Simulation summary

* Ba2TiSnO6 (Fm-3m, No. 225): r²SCAN static dielectric constant κ 29.8
* alpha-Pb3V2O8: r²SCAN static dielectric constant κ 31.5; vs measured: Pb3V2O8 (P21/c): static permittivity = 30 (ceramic, 298 K, approximate value)
* LaScIrO6 (P-31c, No. 163): r²SCAN and HSE06 static dielectric constant κ 24.7
* Ca3GaN3 (P6_3/m, No. 176): r²SCAN static dielectric constant κ 13.6
* defect chalcopyrite CdIn2Te4: r²SCAN and r²SCAN+rVV10 static dielectric constant κ 11.5
* Ba2LuInSe5 (Cmc2_1, No. 36): r²SCAN and r²SCAN+rVV10 static dielectric constant κ 13.0
* AgFeSi2O6 (C2/c, No. 15): r²SCAN+U and HSE06 static dielectric constant κ 9.7
* Sr5As3H (P63/mcm): r²SCAN and r²SCAN+rVV10 static dielectric constant κ 26.5